Computed values

crystal  symmetry  system  functional  remark  result
baddeleyite-type hafnium oxide  -  complex formed by F replacing O and S replacing O, charge 0, spin 1/2, on the O site with 3 Hf at a mean 2.08 Å and the O site with 3 Hf at a mean 2.08 Å, about C1 symmetry, nucleus: Hf with 6 O at 2.03 to 2.32 Å and 1 S at 2.40 Å, 4.45 Å from the atom with the most spin  HSE06 hybrid DFT  this charge is never the stable one  N↑ − N↓ in the atom's Voronoi cell 0.006 electrons; N$_{d}$↑ − N$_{d}$↓ in the atom's PAW sphere 0.005 electrons
4H-silicon carbide  -  complex formed by Sc replacing Si and interstitial C, 4H polytype, charge 0, spin 1/2, on the quasi-cubic site of Si, about Cs symmetry, nucleus: Sc with 6 C at 2.09 to 2.61 Å, part of the defect, 2.34 Å from the atom with the most spin  DD-PBE0 on HSE06 geometries  -  N↑ − N↓ in the atom's Voronoi cell 0.146 electrons
monoclinic zirconia  #14  Pd replacing Zr, charge +2, spin 1, about C1 symmetry, nucleus: Pd with 6 O at 1.94 to 2.10 Å, part of the defect, 1.99 Å from the atom with the most spin  DD-PBE0 on HSE06 geometries  a lower, rearranged state exists  N↑ − N↓ in the atom's Voronoi cell 0.073 electrons